Calculated properties

Q: What does GGA-PBEsol give for BaAl2ZrO6 [R32, #155] (at 6 gigapascals)?
A: The effective mass of electrons is 1.52 m0.

Q: What does BLYP+D3 give for C28H24N2O4Se4 [P-1, #2] (remark: doubtful)?
A: The effective mass of electrons is 2.37 m0.

Task: estimate the HSE06 result for Al4SiC4 [P63mc, #186] (at 1.5 gigapascals).
Answer: effective mass of electrons 0.32 m0

Task: estimate the r²SCAN result for Be2HgZn2Se5 [R3m, #160].
Answer: effective mass of electrons 0.16 m0